HSE06 run on ZnCdO2 (P4/mmm), +1.2% uniaxial strain along [001] (remark: doubtful) finished: computed energy band gap = 0.94 eV